Computed values

When the formation of SiHI₂* and H* from SiH₂I₂* on the Ni/Si-terminated NiSi(111) slab with Ni preadsorbed at an areal density of 7.8 nm⁻² (A = 1.16 nm²) is calculated with r2SCAN+rVV10//rev-vdW-DF2 (remark: the same calculation in rev-vdW-DF2 missed its lab check on clean surfaces' barriers; the surface itself rearranges; an adsorbate has partly split; an adsorbed state may be short-lived; it may split as it lands; the path may rise further; only an estimate, as no saddle converged; further bonds break past the saddle; the top lies below the separated reactants or products), the activation barrier from the adsorbed reactant is 0.01 eV.
When CO adsorbed on Si-terminated NiSi₂(111) with 15.6 × 10¹⁴ atoms/cm² of predeposited Si (A = 1.15 nm²) is calculated with rev-vdW-DF2 (remark: this method missed its lab check on clean surfaces), the adsorption energy (negative if bound) is -0.11 eV.
We ran transition-state theory on r2SCAN+rVV10 on the reaction H2Se(g) → SeH* + H* (dissociative adsorption; SeH goes to the Ga atom and H to the As atom) at two bonded surface atoms (bare Ga and bare As) on clean GaAs(110) surface (surface supercell of 1.35 nm²) (remark: this method missed its lab check on barriers) and found that its log10 of the rate of crossing the barrier in s⁻¹ (from the gas at 1 Torr, per free site, 400 °C) is 2.9, its log10 of the rate of crossing the barrier in s⁻¹ (from the gas at 1 Torr, per free site, 550 °C) is 2.9, its log10 of the rate of crossing the barrier in s⁻¹ (from the gas at 1 Torr, per free site, 700 °C) is 2.8, its log10 of the rate constant of crossing the barrier in s⁻¹ (from the adsorbed state, 400 °C) is 7.6, its log10 of the rate constant of crossing the barrier in s⁻¹ (from the adsorbed state, 550 °C) is 8.6 and its log10 of the rate constant of crossing the barrier in s⁻¹ (from the adsorbed state, 700 °C) is 9.3.
When the reaction Al(CH3CH(CH2)CH3)3* → Al(CH3CH(CH2)CH3)2* + CH3CH(CH2)CH3* on Al/Ni-terminated NiAl(110) precovered with 1.8 PF3 per nm² (1.64 nm² cell) is calculated with rev-vdW-DF2 (remark: the saddle has no imaginary mode on a rigid slab), the Al-C distance in the transition state (breaking bond) is 2.87 Å, the net Bader charge on the adsorbate in the transition state is 0.19 e and the zero-point correction to the forward barrier is -0.02 eV.
When the dissociation of adsorbed HCOOH into adsorbed HCOO and H on CH₂CHCH₂-precovered Ir(211) (1.8 CH₂CHCH₂ per nm²) (A = 1.09 nm²) is calculated with harmonic transition-state theory on RPBE//rev-vdW-DF2 (remark: the barrier may be too low, as DFT didn't follow the whole path), the log10 of the forward rate constant in s⁻¹ (200 °C) is 13.0, the log10 of the forward rate constant in s⁻¹ (300 °C) is 13.1, the log10 of the forward rate constant in s⁻¹ (400 °C) is 13.1 and the log10 of the backward rate constant in s⁻¹ (300 °C, per site at unit coverages) is 2.4.
When Sc on Ge's site in rutile GeO2 [P42/mnm] (charge 0, spin 1/2, about Cs symmetry, nucleus: Ge with 6 O at 1.81 to 1.95 Å, 1.95 Å from the atom with the most spin) is calculated with HSE06 hybrid DFT (remark: the isotropic part lacks core polarization), the principal ⁷³Ge hyperfine value (smallest in size) is 6.58 MHz, the principal ⁷³Ge hyperfine value (middle in size) is 6.99 MHz and the principal ⁷³Ge hyperfine value (largest in size) is 7.47 MHz.
When an S atom (in SH; bonded to H, and to 3 La of the surface) of reacted H2S (split into SH (on La) and H (on O)) on bare h-La₂O₃(0001) (surface coverage 0.83 nm⁻²) is calculated with HSE06 ΔSCF on r2SCAN+rVV10 geometries (remark: not checked against measurements; other products may be lower; a little less sure, as it converged slowly), the core-level S 2p3/2 binding-energy shift (relative to S bonded to 2 H in gaseous H2S) is -4.09 eV.
When a lanthanum-for-hafnium substitution next to a niobium-for-hafnium substitution in m-hafnium dioxide (charge 0, atom: O with 1 Nb at 1.87 Å, 1 Hf at 2.17 Å and 1 La at 2.32 Å, 1.9 Å from the defect) is calculated with HSE06 ΔSCF on r2SCAN geometries (remark: such values missed their lab check), the core-level O 1s binding-energy shift (relative to the same site in the perfect crystal) is 0.18 eV and the core-level O 1s binding-energy shift (relative to the mean over O's sites in the perfect crystal) is -0.08 eV.
When the reaction Al(EtCp)I2* → Al(EtCp)I* + I* on Al/Co-terminated CoAl(110) is calculated with harmonic transition-state theory on optB88-vdW//rev-vdW-DF2 (remark: the same calculation in rev-vdW-DF2 missed its lab check on barriers; an adsorbate's ring lies on the surface, and has nearly left its metal; the barrier may be far too high, as the path may not begin at the reactant's lowest pose), the log10 of the backward rate constant in s⁻¹ (300 °C, per site at unit coverages) is 5.7.
When a C atom (in C2H5S; bonded to 3 H and C) of reacted EtSH (split into C2H5S (on Y) and H (on O)) on hydroxylated bixbyite Y2O3(111), with 3.1 bridging OH per nm² (coverage 0.52 per nm²) is calculated with PBEsol ΔSCF on r2SCAN+rVV10 geometries (remark: not checked against measurements; other products may be lower), the core-level C 1s binding-energy shift (relative to C bonded to 3 H and C in gaseous EtSH) is -1.81 eV.
We ran DFT (PBEsol) on the band of the symmetric Hf-Cl stretch of Cl bonded to Hf (mixed with the motion of the slab's own bonds; one mode per cell) at the reacting site after the step O-H* + O-HfCl3* → (O)2HfCl2* + HCl (earlier: HfCl4 binds at O-H and loses Cl as HCl) on Si(100)-(2×1), with one OH and one H on each dimer, and every OH on the same side of the row (1.2 nm² cell) (remark: not checked against measurements; the product may have lower forms; less sure, as it couples to atoms that were held) and found that its infrared intensity (per cell, field normal to the surface) is 17 km/mol.
When the aqueous oxidation of the In-N bond of InCl2(H2O)-NH2 (a cluster model of InN) by Br2 (3 further explicit waters, etchant at 1 mol/L, multistep oxidation) is calculated with ωB97M-V/C-PCM//B3LYP-D4 (remark: this method missed its lab check; no saddle was found, so a constrained structure stands in for it; includes the metal's uptake of water; the metal may hold too few waters), the Gibbs energy of the first transition state relative to the separated reactants (N-Br forms, 25 °C) is 58.9 kJ/mol and the Gibbs energy of the second transition state relative to the separated reactants (Br-Br breaks, 25 °C) is -11.7 kJ/mol.
When a C atom (in C4H10O3P; bonded to 2 H and 2 C; one of 2 alike) of reacted BuPO3H2 (split into C4H10O3P (on Ti) and H (on Ti)) on clean TiN(100) surface (surface coverage 0.56 nm⁻²) is calculated with r2SCAN+rVV10 (remark: other products may be lower), the shortest bond length C-H is 1.09 Å, the longest bond length C-H is 1.10 Å, the bond length C-C is 1.52 Å and the height above the adsorbate-free surface's top heavy atom is 5.3 Å.
We ran LAK with a full core hole on r2SCAN geometries on an O atom (neighbours Ga at 1.83 Å (which has 5 O), Zn at 1.92 Å (4 O), Zn at 1.93 Å (3 O); 2.93 Å from the defect) at an O vacancy (charge 0; the missing O was bonded to 1 Ga and 3 Zn; nearest metals Zn at 1.4 Å, Zn at 1.8 Å, Zn at 1.8 Å, Ga at 3.2 Å and Zn at 3.2 Å) in amorphous oxide of Ga and Zn in the atomic ratio 1:2 (spectral broadening 1 eV, measured ZnO peak used as the energy calibration standard) (remark: such values missed their lab check; a learned potential made the glass; includes a lasting rearrangement of the glass) and found that its onset of the O K-edge absorption (where the cross-section reaches 0.25 Mb) is 532.43 eV, its centroid of the O K-edge absorption (over 528 to 548 eV) is 538.37 eV, its peak energy of the O K-edge absorption (1st of 2 peaks) is 535.2 eV and its peak energy of the O K-edge absorption (2nd of 2 peaks) is 544.5 eV.
We ran DLPNO-CCSD(T)/CBS//B3LYP-D4 plus ωB97M-V/SMD solvation on the aqueous-phase reaction between Si(CH₃)₃(NHSiF₃) and H₂O forming Si(CH₃)₃(NH₂) and SiF₃(OH) (in pure water, 1 M undissociated molecules, continuum solvation only) (remark: checked against only a few measurements) and found that its Gibbs energy of reaction at 25 °C is -21.3 kJ/mol.
We ran HSE06 hybrid DFT on a sulfur-for-oxygen substitution next to a sulfur-for-oxygen substitution in β-gallia (most stable configuration of each charge state) (remark: not checked against measurements) and found that its relaxation volume (charge +2, Fermi level at the valence band top) is 19.5 Å³, its relaxation volume (charge +2, Fermi level at the conduction band bottom) is 34.3 Å³, its slope of the formation energy with tensile biaxial strain in the (001) plane (charge +2, Fermi level at the valence band top) is -186 meV/% and its slope of the formation energy with tensile strain under uniaxial stress along [100] (charge +2, Fermi level at the valence band top) is 5 meV/%.
When the band of the antisymmetric C-H stretch of CH3 bonded to N (the higher in wavenumber of 2 such; 5 modes per cell) at the reacting site after the step O-H* + HfCp(NMe2)3 → O-Hf(NMe2)3* + CpH on α-cristobalite SiO₂(101) surface with 4.9 single silanol groups per nm² (simulation cell of 1.6 nm²) is calculated with r2SCAN+rVV10 (remark: the product may have lower forms), the mean length of the stretching bonds is 1.094 Å and the Cartesian force constant between the bond's two atoms (along the bond) is 29.4 eV/Å².
We ran HISS on an S vacancy with added NH near the interface of amorphous Al₂O₃ on single-layer MoS₂ (1L-MoS₂ side of interface 1, defect-interface separation 1.5 Å) (remark: one site in one model; not checked against measurements) and found that its passivation reaction energy (negative if exothermic) exchanging atoms with N2 molecules and H2 molecules (Fermi level at mid-gap of monolayer MoS2) is -2.90 eV and its passivation reaction energy (negative if exothermic) from NH3, releasing H2 (Fermi level at mid-gap of monolayer MoS2) is -1.67 eV.
We ran RPBE ΔSCF on r2SCAN+rVV10 geometries on a C atom (bonded to 3 H and C; C-C 1.51 Å) of intact adsorbed (3-aminopropyl)triethoxysilane on bare Ru(0001) (coverage 0.63 per nm²) (remark: its lab check passed, but had no case like this; a charge-transfer final state, so the main line may lie higher) and found that its core-level C 1s binding energy (from the Fermi level, calibrated to one measured line) is 286.45 eV.
When an osmium-for-cadmium substitution in CdTe (cadmium telluride) (spin-polarized, total moment 0 μB at charge state +2 and 1 μB at charge state +1) is calculated with r2SCAN meta-GGA, the mass-weighted displacement ΔQ between the charge states (+2/+1) is 4.96 amu^½ Å and the largest displacement of an atom between the charge states (+2/+1) is 0.16 Å.
We ran r2SCAN-D4/SMD//B3LYP-D4 on the ring opening of Si(OH)₂O(SiH₂O)₂, a cluster model of strained SiO₂, by H₂PO₄⁻ in aqueous solution at the Si–O bond of Si(OH)₂-O (3 added explicit waters, c(etchant) = 1 mol/L, along the associative path) (remark: this method missed its lab check; the change with temperature is unreliable) and found that its log10 of the Eyring rate per bond in s⁻¹ (80 °C, 1 mol/L of etchant) is 3.7 and its log10 of the Eyring rate per bond in s⁻¹ (160 °C, 1 mol/L of etchant) is 3.5.
We ran optB88-vdW on rev-vdW-DF2 geometries on an ordered monolayer of the amine C12H27N (R-NH2 → RNH2*, R = dodecyl) on bare Al(111) (4.84 molecules per nm², 1 per cell) (remark: not checked against measurements; a thicker slab binds a little more weakly) and found that its reaction energy per molecule (from the uncoated surface and the gas, negative if favourable) is -1.95 eV.
We ran transition-state theory with Eckart tunneling on PBE0-D3(BJ)//ωB97X-D3(BJ) on the gas-phase protolysis Si(CH3)3(N(CH3)2) + CH3CH2OH → Si(CH3)2(N(CH3)2)(OCH2CH3) + CH4 (remark: the same calculation in ωB97M-V missed its lab check on rates) and found that its log10 of the rate constant in cm³ molecule⁻¹ s⁻¹ (100 °C, high-pressure limit) is -39.8, its log10 of the rate constant in cm³ molecule⁻¹ s⁻¹ (200 °C, high-pressure limit) is -34.7, its log10 of the rate constant in cm³ molecule⁻¹ s⁻¹ (300 °C, high-pressure limit) is -31.4 and its log10 of the rate constant in cm³ molecule⁻¹ s⁻¹ (400 °C, high-pressure limit) is -29.0.
We ran harmonic transition-state theory on r2SCAN+rVV10//rev-vdW-DF2 on decomposition of adsorbed Mo(C₆H₆)₂ to adsorbed Mo(C₆H₆) and adsorbed C₆H₆ on the Mo(110) surface (remark: the same calculation in rev-vdW-DF2 missed its lab check on barriers; an adsorbate's ring lies on the surface, and has nearly left its metal; the path may rise further; only an estimate, as no saddle converged) and found that its log10 of the backward rate constant in s⁻¹ (300 °C, per site at unit coverages) is -20.2.